DFT results

1. Ga2In2N3Sb [No. 1]: LDA density of states within about 0.2 eV of the Fermi level 0.202 states/eV per atom
2. L21 SnCuNi2: GGA-PBE density of states within about 0.2 eV of the Fermi level 0.536 states/eV per atom, mean Fermi velocity 6.273 10⁵ m/s